- VTaNbC3 (P-3m1): r2SCAN density of states within about 0.4 eV of the Fermi energy 0.405 states/eV per atom
- monoclinic InPbTe (C2/m): HSE06 density of states within about 0.4 eV of the Fermi energy 0.147 states/eV per atom
- orthorhombic TiSe2 (Pbcn), biaxially strained by -1.6% in the (001) plane: r2SCAN (remark: doubtful) density of states within about 0.4 eV of the Fermi energy 0.374 states/eV per atom
- monoclinic Nb2PtCu (C2/m): LDA density of states within about 0.4 eV of the Fermi energy 0.735 states/eV per atom
- Ti2HfIn (Cmmm): HISS density of states within about 0.4 eV of the Fermi energy 0.686 states/eV per atom
- orthorhombic La6Al3Zn2Cd (Cmmm): r2SCAN density of states within about 0.4 eV of the Fermi energy 0.748 states/eV per atom, max. Γ phonon freq. (computed cell) 228.3 cm⁻¹, E_mix (ref. La2AlCd and La2AlZn, both P4/mmm) 6.567 meV/atom
- tetragonal SrMg6InGa (P4mm): r2SCAN density of states within about 0.4 eV of the Fermi energy 0.364 states/eV per atom, max. Γ phonon freq. (computed cell) 255.1 cm⁻¹, E_mix (ref. SrMg6Ga2 and SrMg6In2, both P4/mmm) 1.256 meV/atom
- YZr2Pt3 (P4/mmm): PBEsol density of states within about 0.4 eV of the Fermi energy 0.855 states/eV per atom, max. Γ phonon freq. (computed cell) 200.8 cm⁻¹
- tetragonal NbVCl6 (I4/mmm): PBEsol (remark: not the ground state) density of states within about 0.4 eV of the Fermi energy 0.629 states/eV per atom, max. Γ phonon freq. (computed cell) 367.6 cm⁻¹
- monoclinic Sc4TiVPd6 (C2/m): optB86b-vdW density of states within about 0.4 eV of the Fermi energy 0.928 states/eV per atom, spin polarisation near the Fermi level 11.30 %, maximum site-projected spin moment 2.318 Bohr magnetons
- monoclinic Co4Ir2Ni3 (C2/m): HSE06 (remark: doubtful: the cell isn't fully relaxed) density of states within about 0.4 eV of the Fermi energy 0.368 states/eV per atom, spin polarisation near the Fermi level -38.07 %, maximum site-projected spin moment 2.299 Bohr magnetons
- monoclinic Sc5Nb2O12 (C2/m): AM05 density of states within about 0.4 eV of the Fermi energy 0.064 states/eV per atom
- W2V4C5Si (P3m1): PBEsol density of states within about 0.4 eV of the Fermi energy 0.639 states/eV per atom, arithmetic mean of the Voigt and Reuss shear moduli 161.0 GPa, VRH-averaged elastic modulus E 408.8 GPa, elastic stiffness coefficient c11 498.2 GPa, elastic stiffness coefficient c12 195.8 GPa, elastic stiffness coefficient c13 156.9 GPa
- hexagonal TiPdSi (P-6m2): PBEsol density of states within about 0.4 eV of the Fermi energy 0.608 states/eV per atom, arithmetic mean of the Voigt and Reuss shear moduli 72.73 GPa, VRH-averaged elastic modulus E 191.8 GPa, elastic stiffness coefficient c11 312.2 GPa, elastic stiffness coefficient c12 182.0 GPa, elastic stiffness coefficient c13 106.2 GPa
- pyrite-type SiAs2: rSCAN density of states within about 0.4 eV of the Fermi energy 0.151 states/eV per atom
- Cu10SnGe (C2/m), at 1.5 GPa: BLYP density of states within about 0.4 eV of the Fermi energy 0.279 states/eV per atom
- monoclinic Hf2ZrSnSe8 (C2/m): LDA density of states within about 0.4 eV of the Fermi energy 0.232 states/eV per atom
- La2Co4Sb3As (Amm2): HSE06 (remark: doubtful: it relaxed to a cell whose proportions differ from the given one's by over 8%) density of states within about 0.4 eV of the Fermi energy 0.342 states/eV per atom, spin polarisation near the Fermi level -2.35 %, maximum site-projected spin moment 1.896 Bohr magnetons, E_mix (ref. LaCo2As2 and LaCo2Sb2, both I4/mmm) -14.14 meV/atom
- CsCl-type LiAu (Pm-3m), 1 + 1 superlattice: r2SCAN density of states within about 0.4 eV of the Fermi energy 0.223 states/eV per atom
- orthorhombic VCrB (Ima2): optB88-vdW density of states within about 0.4 eV of the Fermi energy 0.694 states/eV per atom
- Hf3ZrTi2Au3Cu3 (Cmm2), +2.4% uniaxial strain along [001], other dimensions held: HISS density of states within about 0.4 eV of the Fermi energy 0.415 states/eV per atom, energy difference ΔE with respect to the unstrained lattice 6.440 meV/atom, uniaxial tensile stress (negative in compression) 4.716 GPa
- Ba8Sb3P (Amm2): TM (remark: doubtful) density of states within about 0.4 eV of the Fermi energy 0.628 states/eV per atom
- Ti4CoNi7 (P2/m): r2SCAN density of states within about 0.4 eV of the Fermi energy 1.184 states/eV per atom, max. Γ phonon freq. (computed cell) 411.6 cm⁻¹
- monoclinic Sr2MgAl3 (Cm): LDA density of states within about 0.4 eV of the Fermi energy 0.502 states/eV per atom
- tetragonal V4NiZn (P4/mmm): PBEsol density of states within about 0.4 eV of the Fermi energy 0.923 states/eV per atom, max. Γ phonon freq. (computed cell) 338.9 cm⁻¹
- trigonal CNb2 (P-3m1): vdW-DF-cx density of states within about 0.4 eV of the Fermi energy 0.526 states/eV per atom
- tetragonal AlSnS2 (I4/mcm): AM05 density of states within about 0.4 eV of the Fermi energy 0.305 states/eV per atom
- monoclinic Al4N2PAs (Cm): LDA density of states within about 0.4 eV of the Fermi energy 0.108 states/eV per atom
- tetragonal Ba10CaLa (I4/mmm), biaxially strained by -2% in the (100) plane: r2SCAN density of states within about 0.4 eV of the Fermi energy 1.417 states/eV per atom, energy difference ΔE with respect to the unstrained lattice 3.390 meV/atom, avg. in-plane stress (+ = tension) -0.475 GPa
- tetragonal Ti3Fe2Ni (P4/mmm): LDA density of states within about 0.4 eV of the Fermi energy 0.929 states/eV per atom
- orthorhombic Pt4AgCu5 (Pmmm): MS-PBEl density of states within about 0.4 eV of the Fermi energy 0.845 states/eV per atom
- monoclinic Sn2Si3Se6 (C2): HSE03 density of states within about 0.4 eV of the Fermi energy 0.216 states/eV per atom